Calculated properties

[r²SCAN] CaAl2Si2 (space group P6_3/mmc, No. 194), neutral Ca-site vacancy, 30-atom host supercell: DOS within ~0.4 eV of EF = 0.236 states/eV per atom
[SevenNet-0 (machine-learned potential)] LuFe4Al8 (space group I4/mmm, No. 139), neutral Al-site vacancy (12-fold site), 26-atom cell, μi = μi(pure element): defect formation enthalpy ΔHf = 1.78 eV
[HSE06] Ti4RuAg (110) surface (space group P4/mmm, No. 123), thickness t = 8.5 Å: WF = 4.08 eV
[SOGGA] Co2Ni3Cu (0001) surface (space group P-3m1, No. 164), thickness t = 6.1 Å (remark: doubtful): near-EF spin polarization = -71.17 %
[PBEsol] Nb2CN (space group P6_3/mmc, No. 194): DOS within ~0.2 eV of EF = 0.368 states/eV per atom
[HSE06] Au3Al (space group Fmmm, No. 69): calculated band gap Eg = 0.00 eV
[PBEsol] Ca2Pt4ZnSn3 (space group C222, No. 21), Cd at the Sn position (4-fold site), sublattice concentration 1/9 (remark: doubtful: the cells may differ in a second way, such as a distortion that only some of them made, so their differences needn't come from the stated change): relative change in mean atomic volume = -1.162 %
[TASK] RhGaSe3, neutral Se-site vacancy (next to 1 Ga and 3 Rh) in a sheet, 20-atom host supercell (remark: doubtful): conduction band minimum below the vacuum level = 4.32 eV
[mBEEF] Y25Sb5Se19Cl (space group C2): DOS within ~0.4 eV of EF = 0.477 states/eV per atom
[r²SCAN+SOC] LaNi6Ge4 (space group P-6m2, No. 187), neutral interstitial N atom, 33-atom cell, μi = μi(pure element) (remark: doubtful: it includes the strain energy of another functional's geometry): defect formation enthalpy ΔHf = 1.46 eV
[HSEsol+SOC] ordered In0.4Ga0.6P (100) surface (space group I-4m2, No. 119), thickness t = 7.9 Å: conduction band minimum below the vacuum level = 3.90 eV
[r²SCAN] ordered BaSe0.5Te0.5 (110) surface (space group P4/mmm, No. 123), thickness t = 13.5 Å: IP = 4.53 eV